Computed values

ordered In₀.₈Ga₀.₂P₀.₂As₀.₈ (I4̄m2); GGA-PBEsol; lowest optical phonon at the zone centre (negative if imaginary) 40.20 cm⁻¹
ordered In₀.₅Al₀.₅P (010) surface (Pmc2₁), d_slab = 20.8 Å; GGA-PBE (remark: doubtful: it includes the strain energy of another functional's geometry); surface energy 0.6 J/m2
lithium calcium silicate (100) surface (I4̄2m), d_slab = 7.5 Å; r²SCAN; surface energy 1.2 J/m2
silica (100) surface (I4₁/amd), d_slab = 5.3 Å; GGA-PBEsol; electron affinity 2.9 eV; vs measured: SiO2 (amorphous): electron affinity = 0.9 eV (298 K)
HfTiSi4 (Amm2), (010) surface, 5.4 Å film; GGA-PBE; surface energy 2.0 J/m2
ordered GaP₀.₅As₀.₅ (Pmn2₁); GGA-PBEsol; density 4.775 g/cm³; mean distance to the nearest neighbour 2.376 Å; lattice constant a 3.923 Å; lattice constant b 7.848 Å; lattice constant c 5.542 Å; mean distance from Ga to its 4 nearest neighbours 2.402 Å
Cr2 Tl1 (100) surface (I4/mmm), d_slab = 6.1 Å; r²SCAN (remark: doubtful); surface energy 1.0 J/m2
Ga1 N4 Sc2 Y1 (R3m), neutral yttrium-on-gallium antisite defect, 32 atoms per supercell, pure elements as reference; GGA-PBEsol (remark: doubtful: it includes the strain energy of another functional's geometry); defect formation energy -2.9 eV